## KCaP3O9 (space group Pnma)
r2SCAN shifted to the HSE06 gap results
n (E ∥ a, λ = 589 nm): 1.51
index of refraction for b-polarized light (589 nm): 1.49
n_c(589 nm): 1.50

## monoclinic AgBi2O6Ta (space group #14)
r2SCAN shifted to the HSE06 gap results
n (λ = 589 nm, E at 19° to a): 2.37
index of refraction for b-polarized light (589 nm): 2.42
refractive index at 589 nm at 48° to the c axis: 2.47

## Sr2TaMoO6 (space group P21/c)
r2SCAN+U shifted to the HSE06 gap results
index of refraction for b-polarized light (589 nm): 2.39
n (E ∥ a, λ = 589 nm): 2.39
index of refraction at 589 nm for light polarized perpendicular to the ab-plane: 2.43

## monoclinic C5H4AgN2O6Re (space group #14)
r2SCAN+rVV10 shifted to the HSE06 gap results
index of refraction for b-polarized light (589 nm): 1.81
refractive index at 589 nm normal to the bc plane: 1.90
n_c(589 nm): 1.99

## monoclinic At2Cl (space group #5)
r2SCAN shifted to the HSE06 gap + spin-orbit coupling results
n (λ = 589 nm, E at 5° to a): 2.34
index of refraction for b-polarized light (589 nm): 3.68
refractive index at 589 nm approximately along c*: 4.12

## Mn2Ga4O9 (space group C2/c)
r2SCAN+U shifted to the HSE06 gap results
n (λ = 589 nm, E at 42° to a): 2.01
refractive index n at 11° from [010] (λ = 589 nm): 2.17
refractive index at 589 nm at 47° to the c axis: 2.19

## monoclinic BaP3 (space group #12)
r2SCAN shifted to the HSE06 gap results
refractive index at 589 nm at 11° to the c axis: 3.30
index of refraction for b-polarized light (589 nm): 3.73
n (λ = 589 nm, E at 13° to a): 3.79

## tetragonal AgGaGeO4 (space group #82)
r2SCAN shifted to the HSE06 gap results
ordinary-ray index of refraction at a wavelength of 589 nm: 1.81
n_c(589 nm): 1.78

## rhombohedral AgMn2O6Pa (space group #146)
r2SCAN+U shifted to the HSE06 gap results
ordinary-ray index of refraction at a wavelength of 589 nm: 3.21
n_c(589 nm): 3.71

## monoclinic CH8CuN2O5P2 (space group #15)
r2SCAN+rVV10 shifted to the HSE06 gap results
refractive index at 589 nm at 39° to the c axis: 1.61
index of refraction for b-polarized light (589 nm): 1.66
n (λ = 589 nm, E at 48° to a): 1.66

## tetragonal RaTe3 (space group #113)
r2SCAN+rVV10 shifted to the HSE06 gap results
ordinary-ray index of refraction at a wavelength of 589 nm: 3.94
n_c(589 nm): 4.50

## monoclinic C8H10K2N2Zn (space group #15)
r2SCAN+rVV10 shifted to the HSE06 gap results
index of refraction for b-polarized light (589 nm): 1.62
refractive index at 589 nm approximately along c*: 1.64
n (λ = 589 nm, E at 8° to a): 1.67